With BEEF-vdW, we obtain for W2Co2NiRh [C2] a density of states within about 0.4 eV of the Fermi energy of 1.094 states/eV per atom.

With HSE06, we obtain for CaZnGa3 [I-4m2] a density of states within about 0.4 eV of the Fermi energy of 0.182 states/eV per atom.

With vdW-DF-C09, we obtain for Sr2IrPt3Al4 [P-4m2] a density of states within about 0.4 eV of the Fermi energy of 0.474 states/eV per atom.

With PBEsol, we obtain for a Ta substitutional on Nb in ZnNbTi2 [P4/mmm] (1/8 substitution) a density of states within about 0.4 eV of the Fermi energy of 1.009 states/eV per atom.